DFT results

formula, symmetry, method, result
Cr2Fe3Ge2, R3m, r²SCAN, Fe–Ge nearest-neighbor distance 2.42 Å; Cr–Fe nearest-neighbor distance 2.46 Å; distance between nearest iron atoms 2.52 Å; Cr–Ge nearest-neighbor distance 2.53 Å
GaNpO, Pmmn, r²SCAN, Np–O nearest-neighbor distance 2.35 Å; distance between nearest gallium atoms 2.58 Å
Rb2K2HgAs2, R-3m, r2SCAN+rVV10, Hg–As nearest-neighbor distance 2.49 Å; K–As nearest-neighbor distance 3.24 Å; Rb–As nearest-neighbor distance 3.55 Å
Ag5Cl8, "C2/m, No. 12", r2SCAN+rVV10, Ag–Cl nearest-neighbor distance 2.49 Å